First-principles data

Task: estimate the DFT-r2SCAN result for a (11-24)-oriented BBaF2GaO3 surface (P-62c, #190).
Answer: surface energy σ 0.88 J m⁻²

Task: estimate the r2SCAN+rVV10 result for a (021)-oriented Cs3I6Lu surface (C2, #5).
Answer: surface energy σ 0.13 J m⁻²